{"formula": "Y4CoCr3O12", "sg": "P-1", "xc": "r2SCAN+U and HSE06", "band center of the strongest IR absorption [cm^-1]": 415, "infrared intensity IIR of the strongest IR-active phonon [km/mol]": 2356, "total infrared intensity [km/mol]": 17530, "maximum polar-mode LO frequency ωLO [cm^-1]": 720}